- ZnGaPS [R3m, no. 160]: the study of doping limits (r²SCAN+rVV10, against HSE06's band edges) upper limit of the Fermi level under n-type doping, measured down from the CBM 0.72 eV
- HgSi6O12 [Cmc21, no. 36]: the study of doping limits (r²SCAN, against HSE06's band edges) upper limit of the Fermi level under n-type doping, measured down from the CBM -0.14 eV